Computed values

At the r²SCAN on r²SCAN+rVV10 geometries level, a Cl atom (in Cl3W; bonded to W, and to 2 W of the surface) of the adsorbed product of the step WCl4* → WCl3* + Cl* (earlier: WCl5 dissociates at its bond to Cl) on clean W(110) (coverage 0.88 per nm²) (remark: the product may have lower forms) shows a Q_Bader of Cl (ground state) of -0.63 e, a net Bader charge of the core-ionized chlorine atom, core-hole charge included of -0.11 e and an increase in the adsorbate's Bader electron population with the core hole (an overestimate of the charge transfer) of 0.65.
At the r²SCAN on r²SCAN+rVV10 geometries level, a Cl atom (bonded to 3 Pd of the surface) of the adsorbed product of the step TiCl4 → TiCl3* + Cl* on bare Pd(111) (coverage 0.95 per nm²) (remark: the product may have lower forms) shows a Q_Bader of Cl (ground state) of -0.38 e, a net Bader charge of the core-ionized chlorine atom, core-hole charge included of 0.01 e and an increase in the adsorbate's Bader electron population with the core hole (an overestimate of the charge transfer) of 0.67.
According to r²SCAN on r²SCAN+rVV10 geometries, a Cl atom (in Cl2Ga; bonded to Ga, and to Si of the surface) of reacted GaCl3 (split into Cl2Ga (on Co and Si) and Cl (on Co and Si)) on bare CoSi2(111), ending in a Si-Co-Si trilayer (coverage 0.91 per nm²) (remark: other products may be lower) has a Q_Bader of Cl (ground state) of -0.69 e, a net Bader charge of the core-ionized chlorine atom, core-hole charge included of -0.07 e and an increase in the adsorbate's Bader electron population with the core hole (an overestimate of the charge transfer) of 0.53.
At the r²SCAN on r²SCAN+rVV10 geometries level, a Cl atom (bonded to Hf) of intact adsorbed HfCl4 on hydroxylated hexagonal La2O3(0001), with 10.0 OH per nm² (coverage 0.83 per nm²) (remark: one of several forms of this termination; the surface is metastable, as it has a lower form; a bond of the surface opens) shows a Q_Bader of Cl (ground state) of -0.70 e.
At the r2SCAN level, interstitial Cl in Ni2Al3 (P-3m1) (another low site, Cl takes a site of Ni and pushes that atom out, Cl next to 4 Al, host Ni displaced off the lattice sites, 0.69 Å from the nearest ideal Ni site) shows a Cl Bader charge of -1.18 e and a Cl Bader volume of 21.0 Å^3.
At the r²SCAN on r²SCAN+rVV10 geometries level, a Cl atom (in Cl4Mo; bonded to Mo, and to Ir of the surface; one of 3 alike) of the adsorbed product of the step MoCl5 → MoCl4* + Cl* on clean Ir(111) (coverage 0.98 per nm²) (remark: the product may have lower forms) shows a Q_Bader of Cl (ground state) of -0.45 e, a net Bader charge of the core-ionized chlorine atom, core-hole charge included of 0.01 e, an increase in the adsorbate's Bader electron population with the core hole (an overestimate of the charge transfer) of 0.71 and a peak-to-peak variation of the initial-state chlorine 2p3/2 shift among like atoms of 0.23 eV.
At the r²SCAN on r²SCAN+rVV10 geometries level, a Cl atom (bonded to Al; accepting 2 H bonds from N) of intact adsorbed AlMe2Cl on NH-terminated TiN(111) (1 ML of NH on the sites of the next N layer) (coverage 1.08 per nm²) (remark: an idealized termination; a bond of the surface opens; the hole is probably overscreened in this small cell) shows a net Bader charge of the core-ionized chlorine atom, core-hole charge included of -0.04 e and an increase in the adsorbate's Bader electron population with the core hole (an overestimate of the charge transfer) of 0.23.
According to r²SCAN on r²SCAN+rVV10 geometries, a Cl atom (bonded to Mo, and to Ti of the surface) of intact adsorbed MoO2Cl2 on (001)-oriented anatase TiO2 after surface hydroxylation (4.7 × 10¹⁴ terminal OH groups/cm²) (coverage 0.78 per nm²) (remark: the real surface's full reconstruction is left out) has a Q_Bader of Cl (ground state) of -0.61 e, a net Bader charge of the core-ionized chlorine atom, core-hole charge included of 0.05 e and an increase in the adsorbate's Bader electron population with the core hole (an overestimate of the charge transfer) of 0.21.
According to r2SCAN, a single Cl atom inserted into amorphous Al60Ti40 (in one cell, at the highest saddle of the easiest endless path, with nearby atoms Ti 2.29, Ti 2.30, Ti 2.32, Al 2.39, Al 2.40 Å away) (remark: a learned potential made the glass) has a net Bader charge of the chlorine atom of -1.31 e, an est. partial vol. of Cl of 23.5 Å^3, a ΔM_cell on adding Cl of -0.45 μB and a Δr_max over all host atoms (found for Al) of 1.04 Å.
At the r²SCAN on r²SCAN+rVV10 geometries level, a Cl atom (bonded to 2 Zn of the surface) of reacted MoO2Cl2 (split into ClMoO2 (on O and Zn) and Cl (on Zn)) on clean (10-10) surface of wurtzite ZnO (coverage 0.75 per nm²) (remark: other products may be lower) shows a Q_Bader of Cl (ground state) of -0.58 e, a net Bader charge of the core-ionized chlorine atom, core-hole charge included of 0.07 e and an increase in the adsorbate's Bader electron population with the core hole (an overestimate of the charge transfer) of 0.32.
At the r²SCAN on r²SCAN+rVV10 geometries level, a Cl atom (bonded to Cl, and to Hf of the surface) of intact adsorbed Cl2 on clean monoclinic HfO2(-111) slab (coverage 0.76 per nm²) (remark: at best metastable, as a reacted form is lower; less sure, as electrons probably drifted into a level that the hole pulls down) shows a net Bader charge of the core-ionized chlorine atom, core-hole charge included of 0.28 e and an increase in the adsorbate's Bader electron population with the core hole (an overestimate of the charge transfer) of 0.55.
At the r²SCAN on r²SCAN+rVV10 geometries level, a Cl atom (bonded to Al of the surface; one of 2 alike) of reacted SiCl2 (split into Si (on O) and 2 × Cl (on Al)) on clean α-Al2O3(0001) (coverage 0.73 per nm²) (remark: other products may be lower) shows a Q_Bader of Cl (ground state) of -0.82 e, a net Bader charge of the core-ionized chlorine atom, core-hole charge included of 0.03 e, an increase in the adsorbate's Bader electron population with the core hole (an overestimate of the charge transfer) of 0.15 and a peak-to-peak variation of the initial-state chlorine 2p3/2 shift among like atoms of 0.09 eV.